{"formula": "amorphous InGaZnO4 of low density (4.75 g/cm³)", "case": "O atom (bonded to 1 Ga and 3 Zn at 1.84 to 2.07 Å), defect-free, quenched sample 3", "xc": "r²SCAN", "remark": "such values missed their lab check; a learned potential made the glass", "C_Q(¹⁷O) [MHz]": 2.94, "η (EFG)": 0.85}
{"formula": "BiZr", "sg": "Cmcm", "case": "relaxed using the r2SCAN functional, a the shortest axis and c the longest", "xc": "r2SCAN + Boltzmann transport with a constant mean free path", "remark": "this method missed its lab check", "295 K Hall concentration (unsigned, from the mean Hall coefficient) [×10²² cm⁻³]": 1.29, "Hall mobility per nanometre of carrier mean free path (T = 295 K) [cm2/V·s]": 1.56}